Computed values

crystal, space group, functional, remark, net spin moment [Bohr magnetons per atom]
layered lithium iron(III) oxide, R-3m, r²SCAN, -, 0.0
Be5B, P63/mmc, r²SCAN, -, 0.0
ordered Zr0.5Ti0.5Nb3, R-3m, r²SCAN, the magnetic order is undecided, 0.2
copper antimony disulfide, Pnma, HSE06+D3, -, 0.0
ZrFeSi, Pnma, r²SCAN, -, 0.7
NiNa2P2, Cmcm, r²SCAN, -, 0.0
YGeSbO6, P312, HSE06, -, 0.0
ZnPt3MgLi, P3m1, r²SCAN, -, 0.0
BiAsTeSe2, R3m, r2SCAN+rVV10, -, 0.0
ThPo, Pm-3m, r2SCAN+rVV10, -, 0.0
InMg2, I4/mmm, PBEsol, -, 0.0
Nb2Pd, I4/mmm, r²SCAN, -, 0.0
cesium tetrathiotungstate, P3m1, r2SCAN+rVV10, -, 0.0
Mg3Ga, Pm-3m, r²SCAN, -, 0.0
tellurium dioxide, I41/a, r2SCAN+rVV10, -, 0.0
Sn3GaZr5, P63/mcm, r²SCAN, -, 0.0
Sn3Ir2CoZr3, P-62m, r²SCAN, -, 0.0
CdInCl3, R3m, r2SCAN+rVV10, -, 0.0
TaUFrO6, P2/c, r²SCAN, -, 0.0
Pt3Be, P4/mmm, r²SCAN, -, 0.0
thallium(I) sulfide, P63/mmc, HSE06+D3, -, 0.0
AgInTe2, P-4m2, HSE06, -, 0.0
ThPb3, Pm-3m, r2SCAN+rVV10, -, 0.0
AlRhMgLi, F-43m, r²SCAN, -, 0.0